Computed values

compound; system; method; remark; ω_harm [cm^-1]
α-cristobalite SiO2(101) with 4.9 single silanols per nm²; "band of the skeletal bend at CH bonded to two C and Ru (mixed with the bend of CH bonded to two C and Ru; skeletal bend at Ru bonded to five C and two O; the higher in wavenumber of 2 such; one mode per cell) at the reacting site before the step O-Ru(EtCp)* + N2H4 → O-Ru(NHNH2)* + EtCpH (earlier: Ru(EtCp)(dmpd) binds at O-H and loses dmpd as Hdmpd; dmpd = 2,4-dimethylpentadienyl), 1.6 nm² cell"; r2SCAN+rVV10; such values missed their lab check in r2SCAN+rVV10; 824